Computed values

[optB88-vdW//rev-vdW-DF2] MoOF4 adsorbed on Mo(110) precovered with 10.7 Si per nm², 1.12 nm² cell (remark: the same calculation in rev-vdW-DF2 missed its lab check on clean surfaces; it may split as it lands; it binds differently on the clean surface): adsorption energy difference from the bare surface (positive if weaker) = 2.74 eV
[PBE0-D3(BJ)/SMD//B3LYP-D4] Ge-N bond-breaking reaction in wet etching of an oxidized germanium nitride surface (modeled as the cluster GeF3-NHGe(OH)3) by aqueous H3PO4, 3 extra explicit H2O, [etchant] = 1 M, associative pathway (remark: this method missed its lab check; in ωB97M-V/SMD it lies below a neighboring minimum, so is no barrier from that side): TS3 free energy referenced to the free reactants (Ge-O bond making, 25 °C) = -11.9 kJ/mol
[r2SCAN+rVV10//rev-vdW-DF2] reaction AlH3(N(CH3)3)* → AlH2(N(CH3)3)* + H* on Al-terminated RuAl(100) precovered with 1.9 chd per nm², 1.61 nm² cell, chd: 1,3-cyclohexadiene (remark: the same calculation in rev-vdW-DF2 missed its lab check on clean surfaces' barriers; the clean surface's cell may differ in width): ETS(covered) − ETS(clean), both relative to the gas phase = -0.33 eV
[DD-RSH-CAM] InSb, Mn interstitial (remark: this charge state isn't settled): closest manganese–antimony distance, charge state +2 = 2.85 angstrom
[r2SCAN+rVV10//rev-vdW-DF2] solid Os(C5Me5)(C11H11) (C11H11 has SMILES Cc1ccc(C)[c-]2cccc12), molecular crystal, SG P21/c, 4 f.u./primitive cell, hypothetical packing modeled on the Ru analog (remark: the same calculation in rev-vdW-DF2 missed its lab check on differences between like compounds): static sublimation energy without vibrational contributions = 128.1 kJ/mol, sublimation enthalpy at 298 K, estimated as the static lattice energy magnitude minus 2RT = 123.2 kJ/mol
[rev-vdW-DF2 with HSE06 band edges] macedonite (TiPbO3), Rh substitutional on Ti, using elemental reference phases for the atomic chemical potentials (remark: not checked against measurements): energy of defect formation with the Fermi level at the gap centre = 7.66 eV, favoured charge state with the Fermi energy at the middle of the band gap = -1 e
[r2SCAN on r2SCAN+rVV10 geometries] α-cristobalite SiO2(101) with 2.4 OSiMe3 and 2.4 OH per nm², surface C atom (bonded to 3 H, and to C of the adsorbate; 1.3 Å below the adsorbate-free surface's top heavy atom) beside reacted trifluoroacetylacetone (enol) (turned into C6H8F3O2 (with CH3 from the slab, on Si)), coverage 0.61 per nm² (remark: one of several forms of this termination; other products may be lower): ground-state QTAIM charge of C = -0.01 e, final-state partial charge on C from Bader analysis, including the charge of the core hole = -1.11 e
[PBEsol on HSE06 geometries] AlN, defect pair of a Ca substitutional on Al and a Mg substitutional on Al, charge -1, spin 1/2, about Cs symmetry, nucleus: Al with 4 N at 1.87 to 1.90 Å, 4.5 Å from the atom with the most spin, mean of 2 alike: aluminum-27 nuclear quadrupole coupling eQV_zz/h = 2.24 MHz, ∫(ρ↑ − ρ↓) dV over the atom's Voronoi cell = 0.005 electrons